Simulation summary

Within MACE-MPA-0 (machine-learned potential), Sn3Pb3Se5Te (P3m1, trigonal) is found to have a formation energy of -0.5 eV per atom. CsAlTe2 (Immm, orthorhombic) was studied in MS1, where its hole mass (harmonic mean over directions) equals 0.908 m_e. Within r²SCAN, ScZr2NbC4 (Imma) is found to have a density of 6.168 g/cm³, a mean distance to the nearest neighbour of 2.308 Å, a lattice constant a of 6.554 Å, a lattice constant b of 9.241 Å and a lattice constant c of 6.549 Å. Within r²SCAN, Ca2MgPd4Al3 (P-4m2, tetragonal) is found to have a density of states within about 0.2 eV of the Fermi level of 0.427 states/eV per atom. Ba2HfBiO6 (P-1, triclinic) (-2.4% biaxial (010) strain at constant perpendicular cell length) was studied in MACE-MPA-0 (machine-learned potential) (remark: doubtful), where its energy relative to the unstrained cell equals 17.97 meV/atom and its mean in-plane stress, positive in tension equals -7.969 GPa. ScIrCoGe (F-43m) (at 5 GPa) was studied in optB88-vdW, where its density of states within about 0.2 eV of the Fermi level equals 0.328 states/eV per atom, its mean Fermi velocity equals 4.362 10⁵ m/s, its spin polarisation near the Fermi level equals 86.73 % and its largest spin moment on one atom equals 0.931 μB. Within r2SCAN+D3(BJ), CdSc2S4 (R-3m, rhombohedral) is found to have a hole mass (harmonic mean over directions) of 0.973 m_e. Li5SbO5 (C2/m) was studied in r2SCANh, where its calculated smallest direct gap equals 5.114 eV. Within GW (G0W0@HSE06), Ga2InPAs2 (Imm2) is found to have a calculated smallest direct gap of 1.627 eV. Ni5PbSi (P4/mmm, tetragonal) was studied in WC (remark: doubtful: it includes the strain energy of another functional's geometry), where its formation energy equals -0.2 eV per atom. Within HSE12s, LuTaSe4 (P2/c, monoclinic) is found to have a calculated band gap of 1.1 eV. Within r²SCAN, BaHgPb (P6_3/mmc, hexagonal) is found to have a density of states within about 0.2 eV of the Fermi level of 0.104 states/eV per atom. Ta3Pb (I-42m, tetragonal) (-4.5% biaxial strain parallel to (110)) was studied in SevenNet-l3i5 (machine-learned potential), where its volume equals 20 Å³ per atom. Hf3VS8 (R-3m, rhombohedral) was studied in r2SCAN+D3(BJ), where its spin polarisation near the Fermi level equals 82.64 %. SrCuTeO6 (P-31c, trigonal) was studied in BEEF-vdW (remark: doubtful: the cells may be in different spin or electronic states, so their differences needn't come from the stated change), where its density of states within about 0.4 eV of the Fermi level equals 0.524 states/eV per atom and its energy relative to the P312 order equals 4.236 meV/atom. Within r2SCAN+D3(BJ), HfTaW6S12Se4 (Imm2) (at 1 GPa) is found to have a longest distance from Se to its first shell of neighbours of 2.593 Å and a change in volume of -2.087 %.